one-shot HSE06 on r²SCAN+rVV10 orbitals and geometries gives a free-standing (100) slab of tetragonal (P42/nmc) ZrO2 with 8 cation layers (Miller indices refer to a 3.6 × 3.6 × 5.2 Å cell, 2×1 supercell, clean surfaces) (remark: not checked against measurements; it may have no barrier to the lower form; only metastable; the k-mesh can miss a band edge) an electron affinity Eea of the termination with the higher vacuum energy, using the bulk conduction band edge of 3.29 eV and an electron affinity from the bulk CBM at the surface with the lower vacuum level of 1.95 eV.